DFT results

r2SCAN with semicore states run on low-density a-InGaZnO4 (ρ = 4.75 g/cm³), Zn atom (bonded to 4 O at 1.95 to 2.07 Å), defect-free, melt-quenched sample 3 (remark: such values missed their lab check; a learned potential made the glass) finished: C_Q (e²qQ/h) of ⁶⁷Zn = 19.3 MHz